Formula; Symmetry; Functional; Real part of the complex refractive index at 589 nm with excitonic effects; expt.
tetragonal MgCaF4; P4/mmm, #123; HSE06+BSE; 1.543; -
Hf3SnO8; P-43m; G0W0+BSE; 2.251; -
rhombohedral SrSiO3; R-3m, #166; HSE06+BSE; 1.905; SrSiO3 (monoclinic): refractive index = 1.637 (at 589 nm, larger of two listed indices)
tetragonal AcOCl; P4/nmm, #129; HSE06+BSE; 2.067; -